When the reaction N-H* + SiMe2(NMe2)2 → N-SiMe2(NMe2)* + HNMe2 (first ligand exchange) on β-Si3N4 (0001) surface with NH2 and NH densities of 6.0 and 6.0 nm⁻², respectively (1.50 nm² slab cell) is calculated with r2SCAN+rVV10, the length of the new Si-N bond in the product is 1.71 Å.